Relaxed structures from a DFT study of these cases, among others:
- the reaction HBr(g) → HBr(surface, split or whole) on initially bare anatase TiO2(001), after adsorbing 0.8 HBr per nm²
- the reaction HBr(g) → HBr(surface, split or whole) on initially bare anatase TiO2(001), after adsorbing 1.6 HBr per nm²
- the removal of one surface atom as H2O(g) on initially bare anatase TiO2(001), after adsorbing 1.6 HBr per nm²
- the reaction HBr(g) → HBr(surface, split or whole) on initially bare anatase TiO2(001), after adsorbing 3.1 HBr per nm²
- the removal of one surface atom as H2O(g) on initially bare anatase TiO2(001), after adsorbing 3.1 HBr per nm²
- the reaction HBr(g) → HBr(surface, split or whole) on initially bare anatase TiO2(001), after adsorbing 5.5 HBr per nm²
- the removal of one surface atom as TiBr4(g) on initially bare anatase TiO2(001), after adsorbing 5.5 HBr per nm²
- the removal of one surface atom as H2O(g) on initially bare anatase TiO2(001), after adsorbing 5.5 HBr per nm²

They can include metastable forms and reference structures, such as a clean host or a free molecule. Learned potentials proposed many of the starting structures, and made any amorphous part.

The starting surface (72 O and 36 Ti atoms), relaxed in r2SCAN+rVV10 with the first 54 atoms held:
108
Lattice="11.3252 0 0 0 11.3252 0 0 0 28" pbc="T T F"
O 3.769 2.027 2
O 7.544 2.027 2
O 11.319 2.027 2
O 3.769 5.802 2
O 7.544 5.802 2
O 11.319 5.802 2
O 3.769 9.577 2
O 7.544 9.577 2
O 11.319 9.577 2
Ti 3.769 3.681 2.552
Ti 7.544 3.681 2.552
Ti 11.319 3.681 2.552
Ti 3.769 7.456 2.552
Ti 7.544 7.456 2.552
Ti 11.319 7.456 2.552
Ti 3.769 11.231 2.552
Ti 7.544 11.231 2.552
Ti 11.319 11.231 2.552
O 1.882 0.134 2.915
O 5.657 0.134 2.915
O 9.432 0.134 2.915
O 1.882 3.909 2.915
O 5.657 3.909 2.915
O 9.432 3.909 2.915
O 1.882 7.684 2.915
O 5.657 7.684 2.915
O 9.432 7.684 2.915
O 3.769 3.637 4.476
O 7.544 3.637 4.476
O 11.319 3.637 4.476
O 3.769 7.412 4.476
O 7.544 7.412 4.476
O 11.319 7.412 4.476
O 3.769 11.187 4.476
O 7.544 11.187 4.476
O 11.319 11.187 4.476
Ti 1.881 3.761 4.87
Ti 5.657 3.761 4.87
Ti 9.432 3.761 4.87
Ti 1.881 7.536 4.87
Ti 5.657 7.536 4.87
Ti 9.432 7.536 4.87
Ti 1.881 11.311 4.87
Ti 5.657 11.311 4.87
Ti 9.432 11.311 4.87
O 1.881 1.839 5.289
O 5.657 1.839 5.289
O 9.432 1.839 5.289
O 1.881 5.614 5.289
O 5.657 5.614 5.289
O 9.432 5.614 5.289
O 1.881 9.389 5.289
O 5.657 9.389 5.289
O 9.432 9.389 5.289
O 1.882 3.726 6.856
O 5.657 3.727 6.857
O 9.432 3.727 6.857
O 1.882 7.502 6.857
O 5.657 7.502 6.857
O 9.432 7.502 6.857
O 1.882 11.277 6.856
O 5.657 11.277 6.856
O 9.432 11.277 6.857
Ti 1.882 1.874 7.275
Ti 5.657 1.875 7.276
Ti 9.432 1.876 7.276
Ti 1.882 5.649 7.276
Ti 5.657 5.65 7.276
Ti 9.432 5.651 7.276
Ti 1.882 9.424 7.276
Ti 5.657 9.425 7.276
Ti 9.432 9.426 7.276
O 3.769 1.747 7.668
O 7.544 1.746 7.669
O 11.319 1.746 7.669
O 3.769 5.521 7.669
O 7.544 5.522 7.669
O 11.32 5.521 7.668
O 3.77 9.297 7.668
O 7.544 9.296 7.669
O 11.32 9.297 7.669
O 1.882 2.026 9.231
O 5.657 2.027 9.231
O 9.432 2.026 9.231
O 1.882 5.801 9.231
O 5.657 5.801 9.231
O 9.432 5.801 9.231
O 1.882 9.577 9.231
O 5.657 9.577 9.231
O 9.432 9.577 9.231
Ti 3.769 1.795 9.592
Ti 7.544 1.795 9.592
Ti 11.32 1.795 9.592
Ti 3.769 5.57 9.592
Ti 7.544 5.57 9.592
Ti 11.32 5.571 9.592
Ti 3.769 9.345 9.592
Ti 7.544 9.345 9.592
Ti 11.32 9.346 9.592
O 3.769 0.144 10.147
O 7.544 0.144 10.146
O 11.32 0.144 10.146
O 3.769 3.919 10.146
O 7.544 3.919 10.146
O 11.32 3.919 10.146
O 3.77 7.694 10.146
O 7.544 7.694 10.146
O 11.32 7.694 10.146

The surface at one coverage (1 Br, 1 H, 72 O and 36 Ti atoms), relaxed in r2SCAN+rVV10 with the first 54 atoms held:
110
Lattice="11.3252 0 0 0 11.3252 0 0 0 28" pbc="T T F"
O 3.769 2.027 2
O 7.544 2.027 2
O 11.319 2.027 2
O 3.769 5.802 2
O 7.544 5.802 2
O 11.319 5.802 2
O 3.769 9.577 2
O 7.544 9.577 2
O 11.319 9.577 2
Ti 3.769 3.681 2.552
Ti 7.544 3.681 2.552
Ti 11.319 3.681 2.552
Ti 3.769 7.456 2.552
Ti 7.544 7.456 2.552
Ti 11.319 7.456 2.552
Ti 3.769 11.231 2.552
Ti 7.544 11.231 2.552
Ti 11.319 11.231 2.552
O 1.882 0.134 2.915
O 5.657 0.134 2.915
O 9.432 0.134 2.915
O 1.882 3.909 2.915
O 5.657 3.909 2.915
O 9.432 3.909 2.915
O 1.882 7.684 2.915
O 5.657 7.684 2.915
O 9.432 7.684 2.915
O 3.769 3.637 4.476
O 7.544 3.637 4.476
O 11.319 3.637 4.476
O 3.769 7.412 4.476
O 7.544 7.412 4.476
O 11.319 7.412 4.476
O 3.769 11.187 4.476
O 7.544 11.187 4.476
O 11.319 11.187 4.476
Ti 1.881 3.761 4.87
Ti 5.657 3.761 4.87
Ti 9.432 3.761 4.87
Ti 1.881 7.536 4.87
Ti 5.657 7.536 4.87
Ti 9.432 7.536 4.87
Ti 1.881 11.311 4.87
Ti 5.657 11.311 4.87
Ti 9.432 11.311 4.87
O 1.881 1.839 5.289
O 5.657 1.839 5.289
O 9.432 1.839 5.289
O 1.881 5.614 5.289
O 5.657 5.614 5.289
O 9.432 5.614 5.289
O 1.881 9.389 5.289
O 5.657 9.389 5.289
O 9.432 9.389 5.289
O 9.477 3.725 6.845
O 9.478 7.489 6.849
O 5.779 11.308 6.826
O 1.878 3.715 6.853
O 5.633 3.73 6.853
O 1.898 7.504 6.884
O 5.621 7.505 6.861
O 1.915 11.289 6.877
O 9.298 11.278 6.879
Ti 5.674 1.875 7.22
Ti 9.474 5.634 7.249
Ti 5.606 5.668 7.239
Ti 1.898 1.838 7.26
Ti 9.414 1.862 7.267
Ti 1.899 5.65 7.26
Ti 9.402 9.402 7.275
Ti 5.604 9.459 7.27
Ti 2.024 9.406 7.402
O 3.862 9.399 7.545
O 7.544 5.576 7.61
O 11.316 1.749 7.686
O 3.795 1.868 7.706
O 7.541 1.999 7.687
O 0.012 5.542 7.667
O 3.761 5.559 7.661
O 7.544 9.054 7.739
O 11.229 9.334 7.696
O 5.688 1.677 9.228
O 1.911 5.638 9.228
O 5.638 5.64 9.188
O 9.428 5.632 9.203
O 1.833 9.428 9.223
O 1.91 1.894 9.274
O 9.417 1.985 9.255
O 5.974 10.129 9.259
O 9.34 9.544 9.374
Ti 7.542 5.617 9.486
Ti 11.319 1.747 9.605
Ti 3.774 5.44 9.65
Ti 0.012 5.512 9.592
Ti 7.621 9.048 9.633
Ti 0.05 9.258 9.582
Ti 3.729 2.031 9.661
Ti 7.606 2.262 9.656
O 11.301 0.088 10.11
O 0.012 3.839 10.143
O 7.529 7.352 10.127
O 11.302 7.541 10.081
O 3.862 3.716 10.257
O 7.481 3.941 10.261
Ti 5.787 0.115 10.534
O 4.114 0.708 10.896
O 7.334 1.029 10.943
O 3.738 6.694 10.936
H 3.189 7.488 10.907
Br 6.718 9.649 12.108

The surface at one coverage (1 Br, 1 H, 72 O and 36 Ti atoms), relaxed in r2SCAN+rVV10 with the first 54 atoms held:
110
Lattice="11.3252 0 0 0 11.3252 0 0 0 28" pbc="T T F"
O 3.769 2.027 2
O 7.544 2.027 2
O 11.319 2.027 2
O 3.769 5.802 2
O 7.544 5.802 2
O 11.319 5.802 2
O 3.769 9.577 2
O 7.544 9.577 2
O 11.319 9.577 2
Ti 3.769 3.681 2.552
Ti 7.544 3.681 2.552
Ti 11.319 3.681 2.552
Ti 3.769 7.456 2.552
Ti 7.544 7.456 2.552
Ti 11.319 7.456 2.552
Ti 3.769 11.231 2.552
Ti 7.544 11.231 2.552
Ti 11.319 11.231 2.552
O 1.882 0.134 2.915
O 5.657 0.134 2.915
O 9.432 0.134 2.915
O 1.882 3.909 2.915
O 5.657 3.909 2.915
O 9.432 3.909 2.915
O 1.882 7.684 2.915
O 5.657 7.684 2.915
O 9.432 7.684 2.915
O 3.769 3.637 4.476
O 7.544 3.637 4.476
O 11.319 3.637 4.476
O 3.769 7.412 4.476
O 7.544 7.412 4.476
O 11.319 7.412 4.476
O 3.769 11.187 4.476
O 7.544 11.187 4.476
O 11.319 11.187 4.476
Ti 1.881 3.761 4.87
Ti 5.657 3.761 4.87
Ti 9.432 3.761 4.87
Ti 1.881 7.536 4.87
Ti 5.657 7.536 4.87
Ti 9.432 7.536 4.87
Ti 1.881 11.311 4.87
Ti 5.657 11.311 4.87
Ti 9.432 11.311 4.87
O 1.881 1.839 5.289
O 5.657 1.839 5.289
O 9.432 1.839 5.289
O 1.881 5.614 5.289
O 5.657 5.614 5.289
O 9.432 5.614 5.289
O 1.881 9.389 5.289
O 5.657 9.389 5.289
O 9.432 9.389 5.289
O 1.879 3.744 6.848
O 5.617 3.733 6.846
O 9.487 3.737 6.844
O 5.797 7.486 6.829
O 1.908 7.5 6.88
O 9.272 7.51 6.877
O 1.895 11.286 6.88
O 5.615 11.287 6.868
O 9.503 11.292 6.853
Ti 5.604 1.802 7.24
Ti 9.476 1.859 7.246
Ti 5.674 5.595 7.22
Ti 1.887 1.85 7.257
Ti 9.404 5.629 7.269
Ti 1.902 5.656 7.262
Ti 5.601 9.336 7.275
Ti 9.405 9.413 7.27
Ti 2.02 9.422 7.401
O 3.855 9.362 7.535
O 7.545 1.867 7.602
O 0.007 1.791 7.666
O 3.753 1.861 7.671
O 7.537 5.417 7.683
O 3.8 5.577 7.698
O 11.315 5.598 7.688
O 11.233 9.276 7.701
O 7.549 9.743 7.732
O 5.639 1.945 9.186
O 1.892 2.032 9.223
O 9.428 1.998 9.2
O 5.691 5.888 9.215
O 1.83 9.501 9.227
O 1.921 5.708 9.265
O 9.398 5.66 9.253
O 5.968 8.74 9.267
O 9.351 9.389 9.392
Ti 7.54 1.937 9.477
Ti 0.002 1.811 9.598
Ti 3.759 2.102 9.633
Ti 11.32 5.559 9.604
Ti 0.057 9.245 9.585
Ti 7.619 9.831 9.625
Ti 7.601 5.286 9.667
Ti 3.732 5.504 9.665
O 7.525 0.208 10.108
O 11.315 0.151 10.107
O 0.008 7.541 10.107
O 11.323 3.887 10.161
O 7.489 3.615 10.27
O 3.859 3.83 10.267
Ti 5.781 7.426 10.548
H 3.111 0.02 10.775
O 3.693 0.788 10.854
O 4.119 6.822 10.913
O 7.304 6.5 10.976
Br 6.747 9.238 12.094

The surface at one coverage (2 Br, 2 H, 72 O and 36 Ti atoms), relaxed in r2SCAN+rVV10 with the first 54 atoms held:
112
Lattice="11.3252 0 0 0 11.3252 0 0 0 28" pbc="T T F"
O 3.769 2.027 2
O 7.544 2.027 2
O 11.319 2.027 2
O 3.769 5.802 2
O 7.544 5.802 2
O 11.319 5.802 2
O 3.769 9.577 2
O 7.544 9.577 2
O 11.319 9.577 2
Ti 3.769 3.681 2.552
Ti 7.544 3.681 2.552
Ti 11.319 3.681 2.552
Ti 3.769 7.456 2.552
Ti 7.544 7.456 2.552
Ti 11.319 7.456 2.552
Ti 3.769 11.231 2.552
Ti 7.544 11.231 2.552
Ti 11.319 11.231 2.552
O 1.882 0.134 2.915
O 5.657 0.134 2.915
O 9.432 0.134 2.915
O 1.882 3.909 2.915
O 5.657 3.909 2.915
O 9.432 3.909 2.915
O 1.882 7.684 2.915
O 5.657 7.684 2.915
O 9.432 7.684 2.915
O 3.769 3.637 4.476
O 7.544 3.637 4.476
O 11.319 3.637 4.476
O 3.769 7.412 4.476
O 7.544 7.412 4.476
O 11.319 7.412 4.476
O 3.769 11.187 4.476
O 7.544 11.187 4.476
O 11.319 11.187 4.476
Ti 1.881 3.761 4.87
Ti 5.657 3.761 4.87
Ti 9.432 3.761 4.87
Ti 1.881 7.536 4.87
Ti 5.657 7.536 4.87
Ti 9.432 7.536 4.87
Ti 1.881 11.311 4.87
Ti 5.657 11.311 4.87
Ti 9.432 11.311 4.87
O 1.881 1.839 5.289
O 5.657 1.839 5.289
O 9.432 1.839 5.289
O 1.881 5.614 5.289
O 5.657 5.614 5.289
O 9.432 5.614 5.289
O 1.881 9.389 5.289
O 5.657 9.389 5.289
O 9.432 9.389 5.289
O 1.912 3.719 6.843
O 9.473 3.73 6.839
O 5.778 11.301 6.828
O 5.616 3.739 6.852
O 1.84 7.511 6.901
O 5.622 7.51 6.867
O 9.554 7.497 6.863
O 1.921 11.287 6.879
O 9.264 11.288 6.87
Ti 1.94 1.824 7.232
Ti 9.377 1.85 7.237
Ti 5.675 1.87 7.211
Ti 1.878 5.632 7.27
Ti 9.526 5.625 7.259
Ti 5.607 5.669 7.251
Ti 5.585 9.449 7.285
Ti 9.445 9.392 7.274
Ti 1.982 9.379 7.421
O 11.32 1.838 7.619
O 7.564 5.608 7.619
O 3.831 9.408 7.566
O 3.813 1.869 7.686
O 7.528 2.034 7.669
O 0.024 5.547 7.7
O 3.756 5.633 7.68
O 7.558 9.055 7.74
O 11.226 9.556 7.718
O 5.693 1.597 9.215
O 1.925 1.823 9.224
O 9.406 1.869 9.214
O 1.898 5.397 9.232
O 9.466 5.475 9.219
O 5.648 5.552 9.199
O 1.747 9.35 9.268
O 5.973 10.065 9.261
O 9.389 9.459 9.382
Ti 0 1.849 9.493
Ti 7.565 5.551 9.479
Ti 7.643 8.994 9.617
Ti 3.748 1.962 9.658
Ti 7.596 2.193 9.656
Ti 0.021 5.178 9.72
Ti 3.772 5.362 9.652
Ti 0.039 9.793 9.704
O 7.569 7.292 10.091
O 0.023 0.166 10.177
O 0.006 3.475 10.288
O 3.886 3.628 10.261
O 7.49 3.861 10.255
Ti 5.788 0.037 10.552
O 4.116 0.64 10.895
O 7.329 0.961 10.946
O 3.704 6.618 10.92
H 2.979 7.22 11.127
O 0.041 6.107 11.198
H 11.268 7.015 11.563
Br 11.207 9.026 12.043
Br 6.744 9.57 12.09

The surface at one coverage (4 Br, 4 H, 72 O and 36 Ti atoms), relaxed in r2SCAN+rVV10 with the first 54 atoms held:
116
Lattice="11.3252 0 0 0 11.3252 0 0 0 28" pbc="T T F"
O 3.769 2.027 2
O 7.544 2.027 2
O 11.319 2.027 2
O 3.769 5.802 2
O 7.544 5.802 2
O 11.319 5.802 2
O 3.769 9.577 2
O 7.544 9.577 2
O 11.319 9.577 2
Ti 3.769 3.681 2.552
Ti 7.544 3.681 2.552
Ti 11.319 3.681 2.552
Ti 3.769 7.456 2.552
Ti 7.544 7.456 2.552
Ti 11.319 7.456 2.552
Ti 3.769 11.231 2.552
Ti 7.544 11.231 2.552
Ti 11.319 11.231 2.552
O 1.882 0.134 2.915
O 5.657 0.134 2.915
O 9.432 0.134 2.915
O 1.882 3.909 2.915
O 5.657 3.909 2.915
O 9.432 3.909 2.915
O 1.882 7.684 2.915
O 5.657 7.684 2.915
O 9.432 7.684 2.915
O 3.769 3.637 4.476
O 7.544 3.637 4.476
O 11.319 3.637 4.476
O 3.769 7.412 4.476
O 7.544 7.412 4.476
O 11.319 7.412 4.476
O 3.769 11.187 4.476
O 7.544 11.187 4.476
O 11.319 11.187 4.476
Ti 1.881 3.761 4.87
Ti 5.657 3.761 4.87
Ti 9.432 3.761 4.87
Ti 1.881 7.536 4.87
Ti 5.657 7.536 4.87
Ti 9.432 7.536 4.87
Ti 1.881 11.311 4.87
Ti 5.657 11.311 4.87
Ti 9.432 11.311 4.87
O 1.881 1.839 5.289
O 5.657 1.839 5.289
O 9.432 1.839 5.289
O 1.881 5.614 5.289
O 5.657 5.614 5.289
O 9.432 5.614 5.289
O 1.881 9.389 5.289
O 5.657 9.389 5.289
O 9.432 9.389 5.289
O 1.863 3.732 6.84
O 9.432 7.512 6.842
O 5.735 3.723 6.869
O 9.367 3.729 6.869
O 1.895 7.501 6.859
O 5.633 7.508 6.851
O 1.901 11.294 6.885
O 5.592 11.284 6.872
O 9.475 11.283 6.875
Ti 1.845 5.622 7.233
Ti 5.724 5.621 7.247
Ti 5.665 1.846 7.309
Ti 1.89 1.869 7.303
Ti 9.426 1.858 7.308
Ti 9.383 5.624 7.253
Ti 1.879 9.415 7.28
Ti 5.58 9.401 7.259
Ti 9.517 9.394 7.265
O 3.777 5.554 7.603
O 11.293 5.631 7.617
O 7.529 9.368 7.625
O 7.547 1.724 7.736
O 3.788 1.916 7.732
O 11.307 1.893 7.71
O 7.546 5.7 7.665
O 0.031 9.316 7.664
O 3.743 9.296 7.69
O 1.874 2.049 9.243
O 1.856 5.558 9.178
O 5.675 5.69 9.201
O 9.412 5.721 9.209
O 9.451 9.31 9.213
O 5.597 9.402 9.228
O 5.68 1.891 9.32
O 9.41 1.945 9.332
O 1.921 9.449 9.307
Ti 3.777 5.598 9.463
Ti 11.299 5.849 9.533
Ti 7.536 9.356 9.477
O 11.237 11.26 9.627
Ti 7.552 1.477 9.728
Ti 0.004 1.637 9.677
Ti 3.781 2.26 9.719
Ti 7.54 6.007 9.713
Ti 3.751 9.014 9.698
Ti 0.002 9.357 9.733
O 0.07 7.501 10.036
O 3.705 7.33 10.114
O 7.567 11.108 10.096
O 3.815 3.958 10.243
O 7.497 7.712 10.243
Br 11.182 4.065 11.215
O 7.553 5.102 11.203
O 3.564 1.385 11.27
H 3.846 0.499 11.584
O 0.796 1.313 11.626
H 7.587 4.208 11.603
H 1.775 1.424 11.653
H 0.611 0.391 11.92
Br 3.982 9.766 12.004
Br 7.544 2.152 12.072
Br 11.233 9.622 12.185

The surface at one coverage (4 Br, 4 H, 72 O and 36 Ti atoms), relaxed in r2SCAN+rVV10 with the first 54 atoms held:
116
Lattice="11.3252 0 0 0 11.3252 0 0 0 28" pbc="T T F"
O 3.769 2.027 2
O 7.544 2.027 2
O 11.319 2.027 2
O 3.769 5.802 2
O 7.544 5.802 2
O 11.319 5.802 2
O 3.769 9.577 2
O 7.544 9.577 2
O 11.319 9.577 2
Ti 3.769 3.681 2.552
Ti 7.544 3.681 2.552
Ti 11.319 3.681 2.552
Ti 3.769 7.456 2.552
Ti 7.544 7.456 2.552
Ti 11.319 7.456 2.552
Ti 3.769 11.231 2.552
Ti 7.544 11.231 2.552
Ti 11.319 11.231 2.552
O 1.882 0.134 2.915
O 5.657 0.134 2.915
O 9.432 0.134 2.915
O 1.882 3.909 2.915
O 5.657 3.909 2.915
O 9.432 3.909 2.915
O 1.882 7.684 2.915
O 5.657 7.684 2.915
O 9.432 7.684 2.915
O 3.769 3.637 4.476
O 7.544 3.637 4.476
O 11.319 3.637 4.476
O 3.769 7.412 4.476
O 7.544 7.412 4.476
O 11.319 7.412 4.476
O 3.769 11.187 4.476
O 7.544 11.187 4.476
O 11.319 11.187 4.476
Ti 1.881 3.761 4.87
Ti 5.657 3.761 4.87
Ti 9.432 3.761 4.87
Ti 1.881 7.536 4.87
Ti 5.657 7.536 4.87
Ti 9.432 7.536 4.87
Ti 1.881 11.311 4.87
Ti 5.657 11.311 4.87
Ti 9.432 11.311 4.87
O 1.881 1.839 5.289
O 5.657 1.839 5.289
O 9.432 1.839 5.289
O 1.881 5.614 5.289
O 5.657 5.614 5.289
O 9.432 5.614 5.289
O 1.881 9.389 5.289
O 5.657 9.389 5.289
O 9.432 9.389 5.289
O 1.872 3.729 6.848
O 9.447 7.515 6.846
O 5.675 3.734 6.852
O 9.405 3.742 6.855
O 1.949 7.515 6.867
O 5.572 7.521 6.866
O 1.824 11.287 6.868
O 5.737 11.284 6.872
O 9.411 11.274 6.888
Ti 5.577 5.623 7.248
Ti 9.445 5.622 7.234
Ti 1.79 1.849 7.26
Ti 5.735 1.842 7.258
Ti 9.422 1.834 7.285
Ti 1.915 5.626 7.252
Ti 1.888 9.391 7.295
Ti 5.664 9.393 7.308
Ti 9.43 9.376 7.316
O 3.782 1.866 7.625
O 0.007 5.609 7.611
O 7.519 5.702 7.603
O 7.562 1.943 7.692
O 11.279 1.925 7.667
O 3.751 5.533 7.664
O 0.016 9.354 7.709
O 3.773 9.555 7.705
O 7.542 9.337 7.76
O 5.713 1.841 9.239
O 1.853 1.851 9.209
O 1.883 5.568 9.218
O 5.615 5.568 9.201
O 9.437 5.652 9.168
O 9.383 1.864 9.299
O 9.468 9.188 9.291
O 1.921 9.301 9.298
O 5.608 9.27 9.298
Ti 3.78 1.866 9.471
Ti 11.322 5.384 9.524
Ti 7.517 5.657 9.473
Ti 11.312 1.881 9.722
Ti 7.556 2.247 9.713
Ti 3.754 5.235 9.711
Ti 11.323 9.603 9.682
Ti 3.779 9.75 9.683
O 11.191 11.304 9.66
Ti 7.545 8.982 9.751
O 11.252 3.733 10.026
O 3.779 0.11 10.093
O 7.562 3.929 10.131
O 3.772 3.521 10.213
O 7.503 7.271 10.281
O 3.753 6.106 11.225
Br 11.278 7.123 11.242
O 7.572 9.896 11.237
H 3.724 6.995 11.63
H 7.523 10.8 11.611
O 0.5 9.912 11.697
H 0.526 10.873 11.94
Br 7.434 1.523 12.031
Br 3.718 9.066 12.08
H 1.307 9.495 12.051
Br 0.307 1.671 12.178

The surface at one coverage (7 Br, 7 H, 72 O and 36 Ti atoms), relaxed in r2SCAN+rVV10 with the first 54 atoms held:
122
Lattice="11.3252 0 0 0 11.3252 0 0 0 28" pbc="T T F"
O 3.769 2.027 2
O 7.544 2.027 2
O 11.319 2.027 2
O 3.769 5.802 2
O 7.544 5.802 2
O 11.319 5.802 2
O 3.769 9.577 2
O 7.544 9.577 2
O 11.319 9.577 2
Ti 3.769 3.681 2.552
Ti 7.544 3.681 2.552
Ti 11.319 3.681 2.552
Ti 3.769 7.456 2.552
Ti 7.544 7.456 2.552
Ti 11.319 7.456 2.552
Ti 3.769 11.231 2.552
Ti 7.544 11.231 2.552
Ti 11.319 11.231 2.552
O 1.882 0.134 2.915
O 5.657 0.134 2.915
O 9.432 0.134 2.915
O 1.882 3.909 2.915
O 5.657 3.909 2.915
O 9.432 3.909 2.915
O 1.882 7.684 2.915
O 5.657 7.684 2.915
O 9.432 7.684 2.915
O 3.769 3.637 4.476
O 7.544 3.637 4.476
O 11.319 3.637 4.476
O 3.769 7.412 4.476
O 7.544 7.412 4.476
O 11.319 7.412 4.476
O 3.769 11.187 4.476
O 7.544 11.187 4.476
O 11.319 11.187 4.476
Ti 1.881 3.761 4.87
Ti 5.657 3.761 4.87
Ti 9.432 3.761 4.87
Ti 1.881 7.536 4.87
Ti 5.657 7.536 4.87
Ti 9.432 7.536 4.87
Ti 1.881 11.311 4.87
Ti 5.657 11.311 4.87
Ti 9.432 11.311 4.87
O 1.881 1.839 5.289
O 5.657 1.839 5.289
O 9.432 1.839 5.289
O 1.881 5.614 5.289
O 5.657 5.614 5.289
O 9.432 5.614 5.289
O 1.881 9.389 5.289
O 5.657 9.389 5.289
O 9.432 9.389 5.289
O 1.922 7.519 6.845
O 1.847 11.286 6.835
O 1.914 3.729 6.88
O 5.607 3.73 6.861
O 9.453 3.737 6.866
O 5.647 7.494 6.851
O 9.419 7.504 6.86
O 5.72 11.295 6.87
O 9.391 11.293 6.851
Ti 5.646 1.836 7.241
Ti 1.877 9.399 7.246
Ti 1.88 1.833 7.262
Ti 9.422 1.847 7.269
Ti 1.888 5.641 7.28
Ti 5.608 5.621 7.281
Ti 9.502 5.627 7.282
Ti 5.712 9.365 7.259
Ti 9.383 9.401 7.262
O 0.026 5.697 7.65
O 7.546 9.331 7.63
O 11.307 9.366 7.624
O 3.782 9.456 7.608
O 3.777 1.741 7.727
O 11.315 1.848 7.67
O 7.525 1.927 7.723
O 7.541 5.611 7.697
O 3.771 5.66 7.689
O 9.475 5.613 9.246
O 5.651 9.236 9.201
O 1.89 9.456 9.188
O 9.419 9.531 9.226
O 1.809 1.576 9.292
O 9.478 1.705 9.281
O 5.629 5.543 9.268
O 1.914 5.838 9.273
O 5.637 2.166 9.405
H 5.664 3.133 9.517
Ti 11.306 9.233 9.54
Ti 3.801 9.604 9.512
O 3.52 3.669 9.639
O 0.188 3.796 9.62
Ti 7.563 5.62 9.573
O 7.28 11.301 9.65
Ti 7.658 1.695 9.728
Ti 0.001 2.106 9.675
Ti 3.73 5.366 9.691
Ti 0.028 5.72 9.72
Ti 7.532 9.51 9.71
Ti 3.595 1.742 9.766
O 7.641 3.746 10.045
O 7.608 7.475 9.982
O 11.267 7.575 10.016
O 3.982 11.272 9.998
H 7.646 3.785 11.026
H 7.569 7.465 10.966
Br 3.684 7.845 11.213
Br 0.088 10.924 11.298
O 10.865 2.425 11.674
O 4.199 5.043 11.693
H 10.924 3.376 11.946
H 4.068 4.109 11.984
H 5.072 5.349 12.041
H 10.05 2.045 12.064
Br 7.55 9.531 12.125
Br 7.762 1.666 12.213
Br 3.503 1.998 12.216
Br 0.027 5.472 12.175
Br 7.273 5.639 12.308

The surface at one coverage (7 Br, 7 H, 72 O and 36 Ti atoms), relaxed in r2SCAN+rVV10 with the first 54 atoms held:
122
Lattice="11.3252 0 0 0 11.3252 0 0 0 28" pbc="T T F"
O 3.769 2.027 2
O 7.544 2.027 2
O 11.319 2.027 2
O 3.769 5.802 2
O 7.544 5.802 2
O 11.319 5.802 2
O 3.769 9.577 2
O 7.544 9.577 2
O 11.319 9.577 2
Ti 3.769 3.681 2.552
Ti 7.544 3.681 2.552
Ti 11.319 3.681 2.552
Ti 3.769 7.456 2.552
Ti 7.544 7.456 2.552
Ti 11.319 7.456 2.552
Ti 3.769 11.231 2.552
Ti 7.544 11.231 2.552
Ti 11.319 11.231 2.552
O 1.882 0.134 2.915
O 5.657 0.134 2.915
O 9.432 0.134 2.915
O 1.882 3.909 2.915
O 5.657 3.909 2.915
O 9.432 3.909 2.915
O 1.882 7.684 2.915
O 5.657 7.684 2.915
O 9.432 7.684 2.915
O 3.769 3.637 4.476
O 7.544 3.637 4.476
O 11.319 3.637 4.476
O 3.769 7.412 4.476
O 7.544 7.412 4.476
O 11.319 7.412 4.476
O 3.769 11.187 4.476
O 7.544 11.187 4.476
O 11.319 11.187 4.476
Ti 1.881 3.761 4.87
Ti 5.657 3.761 4.87
Ti 9.432 3.761 4.87
Ti 1.881 7.536 4.87
Ti 5.657 7.536 4.87
Ti 9.432 7.536 4.87
Ti 1.881 11.311 4.87
Ti 5.657 11.311 4.87
Ti 9.432 11.311 4.87
O 1.881 1.839 5.289
O 5.657 1.839 5.289
O 9.432 1.839 5.289
O 1.881 5.614 5.289
O 5.657 5.614 5.289
O 9.432 5.614 5.289
O 1.881 9.389 5.289
O 5.657 9.389 5.289
O 9.432 9.389 5.289
O 5.698 3.731 6.838
O 1.928 7.508 6.845
O 9.474 11.285 6.849
O 1.807 3.744 6.867
O 9.481 3.731 6.867
O 5.686 7.502 6.872
O 9.348 7.514 6.862
O 1.911 11.281 6.868
O 5.572 11.293 6.867
Ti 1.87 1.838 7.277
Ti 5.616 1.85 7.261
Ti 9.48 1.836 7.268
Ti 1.861 5.629 7.258
Ti 5.714 5.605 7.263
Ti 9.416 5.616 7.272
Ti 1.916 9.387 7.268
Ti 5.638 9.386 7.287
Ti 9.356 9.401 7.265
O 7.558 1.799 7.635
O 3.787 5.562 7.639
O 11.316 9.332 7.637
O 0.006 1.808 7.695
O 3.749 1.97 7.665
O 7.562 5.564 7.677
O 11.312 5.753 7.665
O 3.763 9.349 7.695
O 7.507 9.517 7.658
O 5.657 1.983 9.218
O 5.696 5.496 9.249
O 1.894 5.729 9.231
O 9.406 9.456 9.218
O 1.869 1.809 9.263
O 9.457 1.806 9.265
O 9.419 5.621 9.256
O 1.884 9.357 9.256
O 5.62 9.371 9.284
Ti 7.547 1.649 9.529
Ti 3.789 5.394 9.532
Ti 11.304 9.182 9.521
Ti 0.001 5.725 9.622
O 7.457 7.569 9.631
O 3.846 0.043 9.666
Ti 3.77 1.934 9.655
Ti 0.013 2.123 9.681
O 11.288 3.829 9.675
Ti 7.563 5.878 9.681
Ti 7.521 9.477 9.702
Ti 3.766 9.667 9.684
O 7.444 11.322 10.027
O 3.678 3.756 10.083
O 11.254 7.538 10.088
Br 7.542 3.42 11.238
Br 3.943 7.171 11.211
Br 11.252 11.01 11.171
O 0.493 2.412 11.719
O 8.033 6.201 11.7
O 3.431 9.948 11.705
H 8.02 7.164 11.942
H 1.346 2.051 12.041
H 0.466 3.363 11.974
H 3.396 10.898 11.988
H 8.842 5.809 12.076
Br 3.633 1.682 12.237
Br 7.676 9.254 12.181
Br 11.283 5.472 12.255
H 2.909 9.408 12.33
H 0.933 7.359 13.135
Br 1.411 8.491 13.91
